Computed values

## Ge2 Si2 Ti5 W1 [Cmmm], (100)-oriented surface, 5.3 Å film
r2SCAN+SOC results
surface formation energy: 1.90 J m-2

## Co7 Ge6 Ti4 [Im-3m], substitutional Zn on the Co site (4-fold site), 1 in 14
HSE06 results
DOS near EF (about ±0.4 eV): 0.353 states/eV per atom

## F8 Mg1 Sr1 Zn2 [Cmmm], (010)-oriented surface, 7.0 Å film
PBEsol results
surface formation energy: 0.37 J m-2

## Cu1 Pt5 [P4/mmm], neutral interstitial O atom, 24-atom cell
r2SCAN results
DOS near EF (about ±0.4 eV): 1.233 states/eV per atom

## Hf1 S9 Se1 Sn4 [Cm], free-standing 2D crystal, 2 layers
SG4 results
valence band maximum below the vacuum level: 6.07 eV

## NaHS [R3m], (11-20) surface, 19.9 Å film
r2SCAN+D4 results
valence band maximum below the vacuum level: 5.66 eV

## Cs2SrSe2O8 [R-3m]
PBEsol results
remark: doubtful
harmonic average of the effective mass of holes over crystal directions: 7.928 m_e

## FeSi-type PdAl, substitutional Ge on the Pd site, 1 in 16
r2SCAN+SOC results
remark: doubtful: it includes the strain energy of another functional's geometry
substitutional energy: 2.58 eV

## TiAl2 [I41/amd]
WC results
theoretical energy band gap: 0.00 eV

## Mg6Ga5N [R-3c]
r2SCAN+SOC results
formation enthalpy: -0.26 eV atom⁻¹

## S3 Sc2, substitutional Se on the S site (3-fold site) in a sheet, 1 in 21
HSEsol results
electron affinity: 4.85 eV

## SnZnTe2, sheet
HSE06 results
theoretical largest gap near EF: 1.761 eV
theoretical energy gap between occupied and unoccupied states: 1.761 eV

## Al4 Cu1 Ni1 [P-3m1], (10-10)-oriented surface, 9.8 Å film
HSE03 results
remark: doubtful: it includes the strain energy of another functional's geometry
surface formation energy: 1.17 J m-2

## Ag3 F8 V1 [C222], neutral native F interstitial, 36-atom cell, from the pure elements
PBEsol results
formation enthalpy: -1.74 eV

## Se4 Te1 Zr1 [P2/m], free-standing 2D crystal, 1 layer
r2SCAN+D3(BJ) results
electron affinity: 4.69 eV

## Cu2ZnSiTe2Se2 [P1]
r2SCAN results
formation enthalpy: -0.34 eV atom⁻¹

## Co2 Pt1, film, in (001) orientation,, about 11 Å thick, with Rh for the outermost Co
mBEEF results
total magnetic moment per atom: 1.28 μB/atom

## Ge2 Mo1 Si2 W1 [P4/mmm], (110)-oriented surface, 6.9 Å film
HSE12s+SOC results
vacuum work function: 4.39 eV

## Au2 Ni1 [I4/mmm], (110)-oriented surface, 8.0 Å film
HSE06 results
theoretical energy band gap: 0.00 eV

## Mo1 Ta6 W1 [I4/mmm], neutral Mo vacancy, 32-atom cell
r2SCAN+SOC results
DOS near EF (about ±0.4 eV): 1.047 states/eV per atom

## Al3 Fe3 Mn2 [Immm]
HISS results
DOS near EF (about ±0.4 eV): 0.364 states/eV per atom

## CrPd3Cu3 [P63/m], (0001) surface, 4.4 Å film
HSE06 results
remark: not the ground state
vacuum work function: 4.85 eV

## Ga1 In3 Mg4 [P4/mmm], (110)-oriented surface, 6.8 Å film
r2SCAN results
DOS near EF (about ±0.2 eV): 0.503 states/eV per atom

## Au5Sn [R32], Pb substituting for Sn, 1 in 4
HSE06 results
substitutional energy: 0.39 eV

## Bi1 Ca1 O3 [R3], substitutional Na on the Ca site (site 2 of 2), 12.5% Na
HSE06 results
theoretical largest gap near EF: 2.303 eV
total magnetic moment per cell: 1 Bohr magnetons
maximum local spin moment: 0.071 Bohr magnetons

## I1 S2 Sb1 Sr1 [P21/m], (010)-oriented surface, 13.1 Å film
PBEsol results
average nearest-neighbor distance ⟨dNN⟩: 2.680 Å
height difference between the highest and lowest nuclei in the film: 10.85 Å
shortest interatomic distance: 2.399 Å

## Al2 Hf2 Ni3 Pd1 [P3m1], neutral native Pd interstitial, 32-atom cell
r2SCAN+rVV10 results
DOS near EF (about ±0.4 eV): 0.505 states/eV per atom

## Pt1 S1 [P42/m], substitutional Ca on the Pt site (site 1 of 3), 1 in 16
r2SCAN+rVV10 results
theoretical largest gap near EF: 0.248 eV
theoretical energy gap between occupied and unoccupied states: 0.248 eV
observed: undoped Pt1 S1 (tetragonal, B17, P42/mmc): optical gap = 0.8 eV (polycrystal)

## Mn1 Ni5 Pd1 Pt1 [P4/mmm]
r2SCAN results
total magnetic moment per atom: 1.00 μB/atom

## Au4 Cu1 [I4/mmm]
HSE06 results
theoretical energy band gap: 0.00 eV

## Ge4 Mo1 Ta1 Ti4 Zr2 [I4mm]
SCAN results
DOS near EF (about ±0.4 eV): 0.692 states/eV per atom

## IrSiTe [P21/c], (001) surface, 8.7 Å film
LAK results
remark: doubtful: it includes the strain energy of another functional's geometry
surface formation energy: 0.93 J m-2